First-principles data

A C atom (bonded to H and 2 C, and to Ru of the surface; one of 2 alike) of intact adsorbed pyridine on bare Ru(0001) (coverage 0.99 per nm²) was studied in PBEsol ΔSCF on r2SCAN+rVV10 geometries (remark: its lab check passed, but had no case like this), where its C 1s core-electron binding energy (CEBE) from E_F on a scale anchored to one measured line equals 284.32 eV.
A C atom (in C2F3O2; bonded to 3 F and C) of the adsorbed product of the step OH* + CF3COOH → O2CCF3* + H2O on OH-terminated α-cristobalite SiO2(101) bearing 4.9 single Si–OH groups per square nanometer (surface concentration Γ = 0.61 nm⁻²) was studied in r2SCAN ΔSCF on r2SCAN+rVV10 geometries (remark: its lab check passed, but had no case like this; the product may have lower forms), where its C 1s binding energy (referenced to the vacuum level of the adsorbate-free surface, calibrated to one measured line) equals 298.48 eV.